Computed values

[SevenNet-l3i5+D3(BJ) (machine-learned potential)] 2H beta-GaSe, Br on the Se site, +2.4% biaxial strain in the (0001) plane, 1/16 doping: substitution energy E_sub = -0.07 eV
[GGA-PBEsol] Mg2Zn2Te3Se in No. 160: m_h* (harmonic average over directions) = 0.282 m0, G_Hill = 16.40 GPa, polycrystalline Young's modulus (Hill) = 43.71 GPa, elastic modulus C11 = 67.63 GPa, elastic modulus C12 = 30.60 GPa, elastic modulus C13 = 29.01 GPa
[LDA] TlBS3 in No. 14: calculated lowest direct band-gap energy E_dir = 1.676 eV
[LAK] BaSrCd2 in No. 225: volume = 38.5 Å3/atom
[GGA-PBE] Fe3Pt, (111) film, about 9 Å thick: net spin moment = 2.20 μB/atom
[SevenNet-0 (machine-learned potential)] Mg2SiGeO6 in No. 8: G_Hill = 64.83 GPa, polycrystalline Young's modulus (Hill) = 161.4 GPa, highest Γ-point phonon frequency of the simulation cell = 976.9 1/cm, ΔH_mix relative to MgGeO3 (C2/m) and MgSiO3 (C2/m) = 11.14 meV atom⁻¹, Hill-averaged Poisson ratio = 0.245, longitudinal wave velocity of the polycrystalline aggregate = 7.152 km/s
[r²SCAN] HfZr3N4 in No. 65 (remark: doubtful: it includes the strain energy of another functional's geometry): ΔH_f = -1.99 eV atom⁻¹
[GGA-PBEsol] Hf2Zr3N5 in No. 12, neutral missing Zr atom (site 1 of 2), 30-atom host supercell: average outward movement of the atoms coordinating the defect site = 0.076 angstrom, displacement d_max of the most displaced host atom = 0.105 angstrom
[revTPSS] fluorite-type CrH2, Sn on the Cr site, 1/8 substitution (remark: not the ground state): DOS near E_F (about ±0.4 eV) = 0.330 states/eV per atom, spin polarization near the Fermi level = 43.66 %, net spin magnetisation per cell = 20.41 μ_B, max. atomic spin moment m_s = 2.953 μ_B
[LDA] MnHgSeTe in No. 156 (remark: not the ground state; doubtful: it includes the strain energy of another functional's geometry): ΔH_f = -0.06 eV atom⁻¹
[MACE-MPA-0 (machine-learned potential)] chalcopyrite ZnGeAs2, P on the As site, 1/16 substitution: substitution energy E_sub = -0.08 eV
[SevenNet-0+D3(BJ) (machine-learned potential)] Mo4S5SeTe2 in No. 156, neutral Se antisite on the S site (site 5 of 5), 36-atom simulation cell, with respect to the elemental phases: formation energy = 0.39 eV
[PBE+D3(BJ)] Zn5S2Se2Te in No. 119 (remark: doubtful: it includes the strain energy of another functional's geometry): ΔH_f = -0.68 eV atom⁻¹
[r2SCAN+rVV10] Al3GaTe2SeS in P3m1 (remark: doubtful: it includes the strain energy of another functional's geometry): ΔH_mix relative to Ga4Te2SeS (P3m1) and Al4Te2SeS (P3m1) = -26.66 meV atom⁻¹
[WC] HfZr2TiO8 in No. 21 (remark: doubtful): m_h* (harmonic average over directions) = 2.761 m0
[LDA] MoN in P63/mmc, (11-20) surface, 7.1 Å film: γ_surf = 2.91 J m⁻²